Simulation summary

| Crystal | Symmetry | Case | Method | Remark | Highest phonon wavenumber at q = 0 (without LO–TO splitting) [cm-1] |
|---|---|---|---|---|---|
| AlBN2 | P3m1 | +2% biaxial strain in the (0001) plane, other dimensions held | PBEsol | without LO-TO splitting | 1002 |
| CoFeNi2 | P4mm | - | MACE-MPA-0 (machine-learned potential) | without LO-TO splitting | 248 |